Simulation summary

Formula, Space group, Case, Functional, Remark, Result
cubic MnRu₂As, Fm3̄m, "cobalt at the ruthenium position (CoRu), on 1 of 16 sublattice sites", PBEsol, -, ΔE_sub 0.13 eV
cubic Ta₆FeIr, Pm3̄, -, r2SCAN, -, compression modulus 244 GPa
Sc4Ge2O, I4/mmm, "Bi substituting for Ge, 1 in 10", PBEsol, -, ΔE_sub 0.51 eV
Ta2MoN3, Pmc21, -, PBEsol, -, computed electronic band gap 0.00 eV
La2FeAlO6, R-3, -, PBEsol, not the ground state, highest spin moment of any atom 3.879 Bohr magnetons
InGa2AlP4, P3m1, "(11-20) surface, 5.9 Å film", PBEsol, -, ionisation energy 5.65 eV
tetragonal Au₃Ag₂, P4/m, "neutral vacant gold site (VAu) (next to 6 Ag and 6 Au), 30-atom host supercell, Au-rich regime", r2SCAN, -, formation energy 0.83 eV
tetragonal TaNi₉Sb₂, P4/mmm, "titanium at the tantalum position (TiTa), on 1 of 4 sublattice sites", SOGGA, -, ΔE_sub -0.62 eV